DFT results

* Li2GdHfNb20O32 in P1: r²SCAN heat of formation -2.5 eV atom⁻¹
* BaLaMgFeO5 in P4mm: HSE heat of formation -2.7 eV atom⁻¹
* Sc5Ti4N7 in Cm: r²SCAN heat of formation -1.8 eV atom⁻¹
* AlTeI in Pnma: r²SCAN heat of formation -0.7 eV atom⁻¹
* MnFe3Al4 in P4/mmm: r²SCAN heat of formation -0.3 eV atom⁻¹
* nickel niobate in P4_2/mnm: r2SCAN+U+rVV10 heat of formation -2.6 eV atom⁻¹
* Li2PrBO4 in I-42m: r²SCAN heat of formation -2.8 eV atom⁻¹
* PaPd5Hg2 in P4/mmm: r²SCAN heat of formation -0.5 eV atom⁻¹